DFT results

## PdRu3Y2 (R-3m, no. 166)
r2SCAN meta-GGA results
bulk modulus: 165 GPa

## Zn3Pt2Y (Immm, no. 71)
r2SCAN meta-GGA results
resistivity times mean free path along worst axis: 26.5 ×10⁻¹⁶ Ω m²